First-principles data

HSE06 at r²SCAN's lattice predicts that a substitutional N impurity at the O site adjacent to a substitutional Y impurity at the Al site (N_O–Y_Al) in alpha-aluminum(III) oxide (R3̄c) (charge +1, C1 symmetry, atom: the defect's N, with 1 O, 3 Al and 1 Y as neighbours) has a highest single-atom vibrational wavenumber with all other atoms frozen of 740 1/cm.

r2SCAN meta-GGA predicts that a substitutional C impurity at the N site adjacent to a B vacancy (C_N–V_B) in c-boron nitride (charge -2, C3v symmetry, atom: the defect's C, with 3 B as neighbours) has a highest single-atom vibrational wavenumber with all other atoms frozen of 979 1/cm, a middle principal Einstein frequency of the atom with the rest of the lattice held fixed of 970 1/cm and a single-atom vibrational frequency in the softest direction with all other atoms frozen of 585 1/cm.